TASK gives interstitial O near the interface of SiO2 on the polar faces of 4H-SiC (0.4 Å into the amorphous SiO2 from interface 2, the C face, (000-1), of 4H-SiC against SiO2, bonded to 1 C + 1 Si at charge +1, bonded to 3 Si at charge -2) (remark: one site in one model; one charge is only metastable; the same calculation in HSE06 missed its lab check) a trap energy ET − EV for the +1/0 transition, with EV of 4H-SiC of -1.70 eV and a trap energy ET − EV for the 0/-1 transition, with EV of 4H-SiC of 3.06 eV.